Simulation summary

Formula & Case & Method & Remark & Segregation energy from substitutional solution in bulk rhodium (negative when the solute is bound) [eV] \\
\hline
Rh (fcc) sigma-9 (114)[1-10] symmetric tilt boundary containing Al & one Rh atom replaced by solute per 1.23 nm² of GB, 1.7 Å from the boundary plane & r2SCAN meta-GGA & this method missed its lab check & -0.14 \\